compound, symmetry, system, theory, remark, result, experimental value
NbSCl, "Pmmn, orthorhombic", -, "r2SCAN+rVV10, harmonic", -, "minimum optical phonon frequency at q = 0 (r2SCAN, imaginary given as negative) -88 1/cm; highest optical phonon frequency at the Gamma point calculated with r2SCAN without LO/TO splitting 404 1/cm; lowest r2SCAN phonon frequency at zone-boundary points q = G/2 (negative if imaginary) -115 1/cm; ω of the most imaginary phonon mode (vdW-corrected r2SCAN, negative, 0 if absent) -115 1/cm; highest phonon frequency calculated with r2SCAN 405 1/cm", -
UTc2, "R-3m, rhombohedral", -, DFT (r2SCAN), -, Fermi velocity vF 2.37 10⁵ m/s, -
ordered LaOBr0.25Cl0.75, "P4mm, tetragonal", -, hybrid DFT (HSE06), -, theoretical bandgap 5.55 eV, -
ZnSbAs, "I212121, orthorhombic", -, hybrid DFT (HSE06), -, volume per atom 24.4 Å³/atom, -
calcium zinc oxysulfide, "P63mc, hexagonal", -, r2SCAN+rVV10, -, density 3.74 g cm⁻³; decomposition energy (negative if stable) 9 meV/atom; cohesive energy of the solid 4.57 eV/atom, "density = 3.66 g/cm³ (hexagonal, calculated from lattice parameters)"
AsTeI, "P21/m, monoclinic", -, r2SCAN+D4, -, density 5.47 g cm⁻³; decomposition energy (negative if stable) -30 meV/atom, -
In2CrVO6, R3, -, r2SCAN+U, -, formation energy -2.15 eV/atom, -
Y2SbS, "R-3m, rhombohedral", -, DFT (r2SCAN), -, magnetization M 0.00 Bohr magnetons per atom, -
SrSe3, "P-421m, tetragonal", temperature: 300, "Boltzmann equation in PET-MAD, on a structure that the potential relaxed and DFT didn't", -, "average lattice thermal conductivity at 300 K from the Boltzmann transport equation with a machine-learned potential 0.79 W/(m·K); κL along the highest-κL direction (BTE, MLIP, 300 K) 0.85 W/(m·K); min. principal κL (300 K, BTE, MLIP) 0.76 W/(m·K); max/min LTC anisotropy at 300 K (MLIP-BTE) 1.12; MLIP-BTE average κ_lat at 300 K with no isotope scattering 0.80 W/(m·K); phonon ⟨Γ/ω⟩ at 300 K (MLIP, BTE) 4.7 %", -
ordered Rb0.5K0.5Sn2, "F-43m, cubic", compare: mixture, DFT-PBEsol, -, GGA-PBEsol atomic volume 30.88 Å³/atom; PBEsol formation energy -0.201 eV/atom, -
LiNb2O4Br3, "Cmm2, orthorhombic", -, r2SCAN+rVV10, -, theoretical Eg^dir 0.88 eV, -
CaSi2H4I2, P3m1, -, rev-vdW-DF2, -, theoretical Eg^dir 1.69 eV, -
Ba2PtH6, "Fm-3m, cubic", -, DFT (r2SCAN), -, magnetization M 0.00 Bohr magnetons per atom, -
Rb2SrBeI6, "Cmc21, orthorhombic", -, DFT (r2SCAN), -, volume per atom 45.8 Å³/atom, -
NaNbO2F2, "P21/c, monoclinic", -, GW (G₀W₀@r2SCAN), -, theoretical bandgap 5.81 eV, -
Ba16Re6O37, "C2/m, monoclinic", -, DFT (r2SCAN), -, magnetization M 0.00 Bohr magnetons per atom, -
ordered Hg0.25Zn0.75O, "I-4m2, tetragonal", -, hybrid DFT (HSE06), -, theoretical bandgap 2.32 eV, -
BaRu2Sb2, "I4/mmm, tetragonal", -, DFT (r2SCAN), -, solar-weighted absorptance of a planar surface 53 %; localized surface plasmon resonance quality factor −ε1/ε2 at 633 nm 0.00; optical reflectance for 633 nm light 47 %; light transmittance τv of a layer of thickness 10 nm under daylight illumination 30 %; polarization contrast in reflectance at 633 nm 6 points; intermediate-to-maximum principal plasma frequency ratio 0.84, -
calcium magnesium silicide, "Pnma, orthorhombic", -, DFT-PBEsol, -, formation energy -0.47 eV/atom, -
Li5Cd2O4, "P2/c, monoclinic", -, hybrid DFT (HSE06), -, formation energy -1.54 eV/atom, -
Po2O3(CO3), Cmc21, -, "r2SCAN, of the electrons alone, at long wavelengths", -, double refraction 0.079; RI 2.160, -
CsP, "P212121, orthorhombic", temperature: 300, r2SCAN+rVV10, -, "lattice contribution to the thermal conductivity at 300 K, maximized over direction (Boltzmann equation, r2SCAN functional) 0.97 W/(m·K); worst-direction phonon thermal conductivity kph at 300 K (Boltzmann transport, r2SCAN) 0.32 W/(m·K); highest-to-lowest directional ratio of lattice thermal conductivity κl at 300 K obtained by solving the BTE with r2SCAN force constants 3.06; direction-averaged phonon thermal conductivity of the isotopically pure crystal at 300 K from the Boltzmann transport equation with r2SCAN 0.54 W/(m·K); mean fractional phonon linewidth ⟨Γ/ω⟩ at T = 300 K from vdW-corrected r²SCAN 3.9 %; wave-like tunneling fraction of the lattice thermal conductivity at 300 K from r2SCAN with van der Waals corrections 16 %", -
lithium borohydride, "I-4, tetragonal", -, DFT (r2SCAN), -, theoretical bandgap 6.48 eV, -
Na6ZnS4, P63mc, -, r2SCAN+rVV10, without LO-TO splitting, maximum zone-center phonon frequency (no LO-TO splitting) 314 1/cm, -